Computed values

Task: estimate the transition-state theory on r²SCAN+rVV10 (no better than guessing on published processes) result for the initial uptake of (cyclopentadienyl)tris(dimethylamido)hafnium after the inhibitor trimethoxy(phenyl)silane (100 Pa; a layer with a one-molecule gap in each cell wherever it stays) on clean (110) surface of tungsten in comparison with amorphous SiO2 bearing 4.1 OH per square nanometer (precursor partial pressure 10 Pa) (remark: this method missed its lab check on sticking probabilities; first steps on ideal surfaces, not a film's selectivity; one patch of a glass that a learned potential made; the slab has a lower form; this approach missed its lab check on selectivity; uptake on W(110) may be too high).
Answer: log10(R_W(110)/R_SiO2) for uptake at 150 °C 0.0, log10(R_W(110)/R_SiO2) for uptake at 250 °C 0.0 and log10(R_W(110)/R_SiO2) for uptake at 350 °C 0.0